First-principles data

According to ωB97M-V//ωB97X-D3(BJ), the gas-phase conversion of ZrCl₄ to Zr(CH₃CH₂O)Cl₃ via protonolysis by CH₃CH₂OH with release of HCl (remark: this method missed its lab check on transition metals' reaction enthalpies) has an enthalpy of reaction at 298 K of -11.9 kJ/mol, a ΔG_rxn (100 °C, 1 bar) of -14.9 kJ/mol, a ΔG_rxn (200 °C, 1 bar) of -15.0 kJ/mol, a ΔG_rxn (300 °C, 1 bar) of -15.0 kJ/mol and a ΔG_rxn (400 °C, 1 bar) of -15.0 kJ/mol.